Simulation summary

Zn2CdO3 (space group P3m1), +1.5% biaxial strain in the (10-10) plane; BEEF-vdW; cell volume per atom: 14 Å3/atom